DFT results

[WC] GaAlN₂ (R3m), (11-20) facet, 7.9 Å thick film: EA = 3.83 eV
[PBEsol] C, As substitutional (As_C) in a sheet, 1-in-32 replacement (remark: doubtful): EA = 4.29 eV
[PBE] AsSbBrCl₂I₃, nanosheet (remark: doubtful): EA = 4.15 eV
[r2SCAN] zinc-blende InAs (F-43m), (110) surface, 8.8 Å film: EA = 4.10 eV; vs expt.: electron affinity 4.9 eV (single crystal, (110) face, photoelectric threshold minus gap)